Calculated properties

HSE run on rhombohedral barium lanthanum manganese oxide (Ba4LaMn3O12) (R-3m) finished: maximum magnitude of the atomic-sphere moment μ(Mn) = 2.59 μB
r²SCAN run on tetragonal CuINiO6 (P42nm) finished: magnitude of the Cu spin magnetic moment with spin-orbit coupling = 0.93 μB, magnitude of the Ni spin magnetic moment with spin-orbit coupling = 1.38 μB
r2SCAN+rVV10 shifted to the HSE06 gap run on tetragonal potassium scandium selenide (KScSe4) (P4/nbm) finished: n∞ = 2.80, high-frequency dielectric constant = 7.85, n at 589 nm = 3.25, Δn (long-wavelength limit) = 0.726, optical birefringence at 589 nm = 1.113, direct absorption onset at α = 1 μm⁻¹ = 2.31 eV
r2SCAN+rVV10 run on cubic rubidium mercury telluride (Rb2HgTe) (Fm-3m) finished: average electron effective mass = 0.40 m_e
r2SCAN shifted to the HSE06 gap run on RbTl(SH)2 (I4/m) finished: direct absorption onset at α = 1 μm⁻¹ = 3.00 eV, calculated offset of the absorption onset above the band gap = 0.21 eV, direct absorption onset at α = 10 μm⁻¹ = 3.81 eV, direct contribution to the absorption coefficient at 589 nm = 0.00 per μm, theoretical maximum power conversion efficiency of a 0.5 μm thick solar cell from direct absorption = 4.6 %
r²SCAN run on Au3Sb2 (P-3m1) finished: spectral width of the hyperbolic regime = 0.00 eV, avg. Im ε_inter for λ from 800 to 2500 nm = 51
r²SCAN run on tetragonal intermetallic ScRuPdAl (P4mm) finished: L* (CIELAB colour) = 75, a* (CIELAB colour) = 5, b* value = 8, chroma (C*ab) = 10
r²SCAN run on cubic intermetallic TiRuRhSn (F-43m) finished: N(EF) = 0.47 per eV per atom